{"formula": "hydroxylated monoclinic ZrO2(-111), with 4.5 bridging OH per nm²", "case": "reaction [C4H8O]H* + Ru(EtCp)2 → [C4H8O]Ru(EtCp)* + EtCpH (Ru(EtCp)2 = bis(ethylcyclopentadienyl)ruthenium) at a full inhibitor layer of butanal (bound by butanal + H* → C4H9O*; 3.0 per nm²), less one molecule per cell,, 1.33 nm² cell", "xc": "optB88-vdW//r2SCAN+rVV10", "remark": "not checked against measurements", "energy of the adsorbed products relative to the separated reactants [eV]": 0.84}
{"formula": "ferroelectric LiNbO3", "sg": "R3c", "case": "Ge on Nb's site", "xc": "HSE06", "remark": "this charge state isn't settled", "minimum Ge–O interatomic distance in charge state +3 [angstrom]": 1.72, "off-centre displacement of the Ge atom at charge +3 [angstrom]": 0.77, "minimum Ge–O interatomic distance in charge state -1 [angstrom]": 1.85, "off-centre displacement of the Ge atom at charge -1 [angstrom]": 0.03, "minimum Ge–O interatomic distance in charge state -3 [angstrom]": 2.02, "off-centre displacement of the Ge atom at charge -3 [angstrom]": 0.09}